* Pt2PdSe6 [P-31c]: r²SCAN+D3(BJ) formation energy -0.40 eV/atom
* SrAl2PbO6 [R32]: r²SCAN formation energy -2.57 eV/atom
* PtAg15 intermetallic [P-6m2]: optPBE-vdW formation energy 0.00 eV/atom
* W4Ag intermetallic [I4/m]: BEEF-vdW formation energy 0.51 eV/atom
* Sn2Cd2SeTe3 [I4/mmm]: PET-OMAD-S (machine-learned potential) formation energy -0.31 eV/atom
* MgZn3Se2Te2 [Cmmm]: MACE-MPA-0 (machine-learned potential) formation energy -0.44 eV/atom
* Ba2NiO3F [P4/nmm]: PBEsol formation energy -2.32 eV/atom
* La6InGa2 intermetallic [P-62m]: HSE06 formation energy -0.48 eV/atom